Q: What does r2SCAN+D4 give for CH$_{7}$N$_{7}$O$_{4}$ (space group Pc) (remark: doubtful)?
A: The electron effective mass is 6.67 m0.

Task: estimate the r²SCAN result for cubic perovskite TiPbO$_{3}$ (remark: doubtful).
Answer: electron effective mass 0.72 m0

Q: What does LDA give for fcc Ar (space group Fm-3m) (biaxial ε$_{∥}$ = +0.8%, (111) plane)?
A: The electron effective mass is 0.50 m0.
When unstrained Ar (solid, Fm-3m) is measured, the electron mass is 0.5 m_e (from Wannier series of Xe impurity, impurity exciton spectra).

Task: estimate the SCAN+rVV10 result for Sr9Te2SeC9 (space group P-62m).
Answer: electron effective mass 1.21 m0